Calculated properties

r2SCAN with a full core hole gives an O atom (neighbours Zn at 2.00 Å (which has 4 O), Ga at 2.00 Å (5 O), In at 2.12 Å (6 O), Zn at 2.22 Å (4 O)) in amorphous phase of InGaZnO4 (270 K/ps quench) (defect-free, quenched sample 4, rearranged to a lower form, 1 eV broadening, energy scale calibrated to ZnO's measured peak) (remark: not checked against measurements; a learned potential made the glass) an O K-edge XAS peak cross-section (1st of 2 peaks) of 1.03 Mb and an O K-edge XAS peak cross-section (peak 2 of 2) of 0.90 Mb.